First-principles data

According to PBE, MgLi6Cl8 Suzuki phase has an average volume per atom of 18.5 Å3/atom.